DFT results

Bi2 Cu1 La1 in P4/nmm, no. 129 by HSE => lowest optical-branch frequency at the BZ center (negative for an imaginary mode) 30.68 cm^-1
L12 PdCu3 in Pm-3m, at 1.5 GPa by r²SCAN => lowest optical-branch frequency at the BZ center (negative for an imaginary mode) 150.2 cm^-1
SnSiO4 in I-4, +3% biaxial strain in the (001) plane by GGA-PBEsol => lowest optical-branch frequency at the BZ center (negative for an imaginary mode) 116.2 cm^-1
RbGaH4 in F-43m, on the lattice of CsGaH4 by r²SCAN => lowest optical-branch frequency at the BZ center (negative for an imaginary mode) -134.3 cm^-1, average high-frequency dielectric constant 2.320, mean long-wavelength refractive index 1.523, optical birefringence (extraordinary minus ordinary) 0.000